Ga3Al4N7 (space group #8)
functional: DFT-r2SCAN
unit cell dimension a: 13.62 Å
cell length b: 3.130 Å
c-axis lattice parameter: 7.663 Å

CrCl3, sheet
functional: DFT-PBEsol
unit cell dimension a: 5.920 Å
mean NN distance: 2.324 Å
vertical distance between the top and bottom atoms: 2.648 Å
average nearest-neighbor distance around Cr (CN = 6): 2.324 Å

Y3Rh2AgIn3 (space group #189)
functional: DFT-r2SCAN
unit cell dimension a: 7.670 Å
c-axis lattice parameter: 3.841 Å

MgZn2SSe2 (space group #119), Te(Se), 1 of 10 replaced
functional: DFT-HSE06
unit cell dimension a: 4.035 Å
c-axis lattice parameter: 17.26 Å
average distance from the dopant site to its 4 nearest neighbors: 2.665 Å
ΔV_atom/V_atom: 1.632 %

bixbyite Y2O3
functional: DFT-PBEsol
unit cell dimension a: 10.54 Å
experiment: a = 10.607 Å (bixbyite)

La2RuCo3 (space group #194)
functional: DFT-r2SCAN
unit cell dimension a: 5.198 Å
c-axis lattice parameter: 8.474 Å

3R β-CuCNS (space group #160), Co(Cu), 25% Co-doped
functional: DFT-r2SCAN
unit cell dimension a: 3.740 Å
c-axis lattice parameter: 16.52 Å
avg. dopant–NN distance: 1.888 Å
ΔV_atom/V_atom: -1.574 %

Hg5SSeTe3 (space group Cm), Cl substituting for Te (site 3 of 3), 1 in 9
functional: DFT-PBEsol
unit cell dimension a: 7.737 Å
cell length b: 4.467 Å
c-axis lattice parameter: 18.51 Å
average distance from the dopant site to its 4 nearest neighbors: 2.998 Å
ΔV_atom/V_atom: 0.237 %